Simulation summary

Crystal	Space group	System	Functional	Sn Mössbauer isomer shift with respect to CaSnO₃ or SnO₂ [mm/s]	Quadrupole splitting (QS) at the Sn site [mm/s]	Sn-site Vzz [×10²¹ V/m²]	Asymmetry parameter of the electric field gradient at Sn
Li2PaSnSe4	P2/m	119Sn Mössbauer spectrum	r2SCAN	3.95	-0.22	2.57	0.31
Ca4PdSn	C2/c	119Sn Mössbauer spectrum	r2SCAN	1.91	-1.20	14.5	0.01
PuSnBr₅	P1̄, no. 2	tin-119 Mössbauer spectra	r2SCAN+rVV10	3.96	0.57	-6.77	0.28
Ba₁₂Au₆Sn	Im3̄, no. 204	tin-119 Mössbauer spectra	r2SCAN	1.94	0.04	-0.45	0.34